Crystal  Symmetry  Method  Shear modulus G [GPa]  E [GPa]  measured
CuNbO3  C2/m  r2SCAN+U  25  65  -
CFNSSn  Pnma  r2SCAN+rVV10  8  22  -
BaInSb  P3m1  r2SCAN+rVV10  17  44  -
AlAs3In2  Cc  DFT (r2SCAN)  34  86  -
BiInTi6  Pm-3  DFT (PBEsol)  31  86  -
Bi4Au3O12  Im-3  DFT (r2SCAN)  54  144  -
Al2Co3Fe  P4/mmm  DFT (r2SCAN)  124  306  -
O6Si2Zr  C2/c  DFT (r2SCAN)  57  144  -
O12Ti6V  P1  r2SCAN+U  85  224  -
rutile-type F2Zn  -  DFT (r2SCAN)  37.6  102  shear modulus 39.4 GPa
B6BrK3O10  R3m  r2SCAN+rVV10  38  93  -
K6Li2MnMo6O24·12H2O  R-3m  r2SCAN+U+rVV10  9  24  -
AuGa  Pnma  DFT-LDA  31  86  -
CPdV2  P63/mmc  DFT (r2SCAN)  99  259  -
ScTi3N4  R-3m  DFT (r2SCAN)  197  476  -
Co2Na4O5Rb2  P42/mnm  r2SCAN+rVV10  17  46  -